Simulation summary

Crystal; Space group; Case; Theory; Average DOS within approximately ±0.4 eV of the Fermi level [states/eV per atom]
BaMgAgGe₂; I4̄m2; As_Ge, 1 of 10 replaced; HISS; 0.205
TlCuF₃; I4/mcm; V_Tl×, calculated in a cell of 30 atoms; optB88-vdW; 0.280
Hf₄NbCN₄; R3m; V_Hf× (site 2 of 4), calculated in a cell of 30 atoms; r2SCAN+SOC; 0.189
ScZrBi; I4/mmm; Ta substituting for Zr, 1 in 10; optB88-vdW; 0.956